According to r2SCAN+rVV10, tetragonal Ag1 Ga1 Sn1 Te4 (#82) has a distance to the next valence band of 0.00 eV.
According to r2SCAN, Dion–Jacobson layered perovskite CsBa2Nb3O10 has a distance to the next valence band of 0.00 eV.
According to r2SCAN, hexagonal F1 La1 Te1 (#187) has a distance to the next valence band of 0.00 eV.
At the r2SCAN level, GaAsO4 (Cmcm) shows a distance to the next valence band of 0.18 eV.
According to r2SCAN, monoclinic Bi1 Ca2 In1 O6 (#14) has a distance to the next valence band of 0.00 eV.
According to r2SCAN+rVV10, rhombohedral Ca2 Cl6 Li1 Na1 (#146) has a distance to the next valence band of 0.00 eV.
At the r2SCAN level, Na4InIr3S8 (R-3m) shows a distance to the next valence band of 0.00 eV.
According to r2SCAN+rVV10, triclinic C6H3N2SBr (#2) has a distance to the next valence band of 0.13 eV.